First-principles data

* P₂Se [No. 11]: HSE06+D3(BJ) calculated bandgap energy 0.6 eV
* NaO [P-62m]: HSE12 calculated bandgap energy 4.5 eV